Computed values

RhCl(PF3)2* → RhCl(PF3)* + PF3* on Rh(211) precovered with 7.9 O atoms/nm², supercell area of 1.78 nm²
functional: harmonic transition-state theory on r2SCAN+rVV10//rev-vdW-DF2
remark: the same calculation in rev-vdW-DF2 missed its lab check on clean surfaces' barriers; the surface itself rearranges; the layer rearranges into a higher form than its reference, and a lower one may exist; it may split as it lands; the barrier may be far too high, as the path may not begin at the reactant's lowest pose; the slab's lower magnetic state isn't used; may be too fast, as any rise to the separated fragments isn't counted
log10 of the forward rate constant in s⁻¹ (200 °C): 9.8
log10 of the forward rate constant in s⁻¹ (300 °C): 10.2
log10 of the forward rate constant in s⁻¹ (400 °C): 10.5